Calculated properties

With r2SCAN shifted to the HSE06 gap, we obtain for ScAl$_2$CON (R$\bar{3}$m) a long-wavelength refractive index of 2.45, a high-frequency relative permittivity of 6.01, a 589 nm refractive index of 2.65, a birefringence in the long-wavelength limit of 0.012, a birefringence Δn at 589 nm of 0.052 and a photon energy at which the direct absorption coefficient reaches 1 μm⁻¹ of 2.79 eV. Calculations on Mn$_3$Cr$_3$Sb$_2$O$_{16}$ (Cm) with r2SCAN+U shifted to the HSE06 gap yield a long-wavelength refractive index of 2.57, a high-frequency relative permittivity of 6.61, a 589 nm refractive index of 2.44, a birefringence in the long-wavelength limit of 0.625, a birefringence Δn at 589 nm of 0.440 and a photon energy at which the direct absorption coefficient reaches 1 μm⁻¹ of 1.18 eV. Calculations on MgHf(SO$_4$)$_3$ (R3c) with r2SCAN shifted to the HSE06 gap yield a long-wavelength refractive index of 1.58, a high-frequency relative permittivity of 2.49, a 589 nm refractive index of 1.59, a birefringence in the long-wavelength limit of 0.003, a birefringence Δn at 589 nm of 0.004 and a V$_d$ of 61. With r2SCAN+rVV10 shifted to the HSE06 gap, we obtain for Na$_3$MgIn$_3$Br$_8$ (R$\bar{3}$m) a long-wavelength refractive index of 1.97, a high-frequency relative permittivity of 3.87, a 589 nm refractive index of 2.05, a birefringence in the long-wavelength limit of 0.090, a birefringence Δn at 589 nm of 0.096 and a V$_d$ of 15.